{"compound": "tetragonal TiRhCoIn", "space_group": "I-4m2, No. 119", "system": "nickel-for-cobalt substitution (Ni_Co), 1 in 8", "method": "vdW-DF2", "density of electronic states g(E) within roughly 0.4 eV on either side of the Fermi level [states/eV per atom]": 0.700, "spin polarisation in the vicinity of the Fermi level [%]": 7.09, "total spin moment per cell [Bohr magnetons]": 1.988, "maximum atom-resolved spin moment [Bohr magnetons]": 0.983}
{"compound": "Sb2Te2SeS", "space_group": "P-1", "method": "HISS", "remark": "doubtful: this method may have relaxed the cell to another structure than the given one", "calculated band-gap energy [eV]": 1.6}